First-principles data

clean Cu(111) surface, F atom (bonded to C; one of 2 alike) of intact adsorbed CF2, 1.14 nm⁻² coverage by r2SCAN ΔSCF on r2SCAN+rVV10 geometries (remark: its lab check passed, but had no case like this) -> F 1s binding energy (referenced to the Fermi level, calibrated to one measured line) 685.86 eV
clean (001)-oriented monoclinic HfO₂ surface, F atom (in F3Si; bonded to Si, and to Hf of the surface) of reacted SiF4 (split into F3Si (on Hf and O) and F (on Hf)), 0.95 nm⁻² coverage by PBEsol ΔSCF on r2SCAN+rVV10 geometries (remark: its lab check passed, but had no case like this; the surface is metastable, as it has a lower form; other products may be lower) -> F 1s core ionization energy (relative to the vacuum level of the surface with no adsorbate, calibrated using one experimental peak) 693.86 eV
bare h-La₂O₃(0001), F atom (in C4F3; bonded to C; F-C 1.33 Å) of reacted hexafluorobutadiene (split into 3 × F (on La) and C4F3 (on La and O)), 0.83 nm⁻² coverage by PBEsol ΔSCF on r2SCAN+rVV10 geometries (remark: its lab check passed, but had no case like this; other products may be lower; a little less sure, as it converged slowly) -> F 1s core ionization energy (relative to the vacuum level of the surface with no adsorbate, calibrated using one experimental peak) 692.62 eV
amorphous Si₃N₄ slab terminated by NH₂ (4.3 nm⁻²) and NH (4.3 nm⁻²), F atom (in a molecule with no bond to the surface; bonded to C; one of 6 alike) of intact adsorbed hexafluoroacetylacetone (enol), 0.86 nm⁻² coverage by HSE06 ΔSCF on r2SCAN+rVV10 geometries (remark: its lab check passed, but had no case like this; one small patch, and a learned potential made the glass; the surface is metastable, as it has a lower form; at best metastable, as a reacted form is lower; less sure, as electrons probably drifted into a level that the hole pulls down) -> F 1s core ionization energy (relative to the vacuum level of the surface with no adsorbate, calibrated using one experimental peak) 693.00 eV